Simulation summary

According to DFT-PBEsol, a (11-20)-oriented surface of NiAs-type chromium(II) telluride (4.1 Å thick film) has a net magnetic moment of 2.0 μB/atom.
At the DFT-PBEsol level, Ba4Ru2TaNbO12 (#139) shows a net magnetic moment of 0.1 μB/atom.
According to PBE+D3(BJ), a (11-20) slab of ordered Mg0.5Zn0.5O (~8 Å slab cut parallel to {110} of the cubic parent structure, with Cu occupying the outermost Zn sites) has a net magnetic moment of 0.1 μB/atom.
At the rev-vdW-DF2 level, an ultrathin sheet of CdI2-type vanadium(IV) telluride (number of layers: 1) shows a net magnetic moment of 0.2 μB/atom.
At the DFT-PBE level, BaMnCoAs2 (#119) (remark: doubtful) shows a net magnetic moment of 0.4 μB/atom.
At the DFT-PBE level, the (11-20) surface of Co3Ge2 (P-6m2) (3.9 Å film) shows a net magnetic moment of 0.7 μB/atom.
According to DFT-PBEsol, MnCoNi2 (Pmmm) (remark: not the ground state; doubtful) has a net magnetic moment of 0.6 μB/atom.
Measurements on Co (Fm-3m) find a saturation moment per atom of 1.7 μB (close-packed cubic). At the DFT (LDA) level, β-cobalt metal shows a net magnetic moment of 1.6 μB/atom.
According to revPBE, a (110) slab of TiN (titanium(III) nitride) (around 9 angstroms thick, outermost titanium swapped out for tantalum) has a net magnetic moment of 0.1 μB/atom.
At the DFT-r2SCAN level, CoCrS2Br2 (Pmm2) shows a net magnetic moment of 0.5 μB/atom.
At the DFT-PBE level, Fe6ZnHgC2 (#225) shows a net magnetic moment of 0.8 μB/atom.
At the DFT-PBE level, FeMoSi2 (P21) shows a net magnetic moment of 0.2 μB/atom.